DFT results

Within PBEsol on HSE06 geometries, a molybdenum dopant on a zinc site in wurtzite ZnO (charge +3, spin 1/2, about Cs symmetry, nucleus: Zn with 4 O at 1.90 to 2.20 Å, 3.12 Å from the atom with the most spin, mean of 2 alike) is found to have a quadrupole coupling eQVzz/h of ⁶⁷Zn of 39.5 MHz and a net spin on the atom (in its Voronoi cell) of 0.009 electrons.
A zinc dopant on a gallium site complexed with a sulfur dopant on an oxygen site in β-Ga<sub>2</sub>O<sub>3</sub> (C2/m) (charge 0, spin 1/2, on the Ga site with 4 O at a mean 1.84 Å and the O site with 3 Ga at a mean 1.91 Å, about Cs symmetry, nucleus: Zn with 3 O at 1.87 to 1.89 Å and 1 S at 2.31 Å, part of the defect, 2.31 Å from the atom with the most spin) was studied in PBEsol on HSE06 geometries (remark: this charge is never the stable one), where its quadrupole coupling eQVzz/h of ⁶⁷Zn equals 41.8 MHz and its net spin on the atom (in its Voronoi cell) equals 0.031 electrons.
Within DD-PBE0 on HSE06 geometries, zinc on the gallium site complexed with a tungsten dopant on an indium site in InGaZnO<sub>4</sub> (P2/m) (Ga and Zn ordered in rows, charge +1, spin 1/2, on the In site with 6 O at a mean 2.19 Å, about C1 symmetry, nucleus: Zn with 5 O at 1.96 to 2.25 Å, part of the defect, 3.68 Å from the atom with the most spin) is found to have a quadrupole coupling eQVzz/h of ⁶⁷Zn of 20.0 MHz and a net spin on the atom (in its Voronoi cell) of 0.000 electrons.
Within r2SCAN on HSE06 geometries, a zinc dopant on an aluminum site complexed with a hafnium dopant on an aluminum site in wurtzite AlN (P6<sub>3</sub>mc) (charge +1, spin 1/2, about Cs symmetry, nucleus: Zn with 4 N at 1.96 to 2.19 Å, part of the defect, 2.19 Å from the atom with the most spin) is found to have a quadrupole coupling eQVzz/h of ⁶⁷Zn of 46.9 MHz and a net spin on the atom (in its Voronoi cell) of 0.057 electrons.